{"compound": "TiSnTaS6", "space_group": "R3", "method": "rVV10", "stiffness matrix element C33 [GPa]": 39.31, "stiffness matrix element C44 [GPa]": 10.56, "Poisson's ratio from the Hill-averaged bulk and shear moduli": 0.245}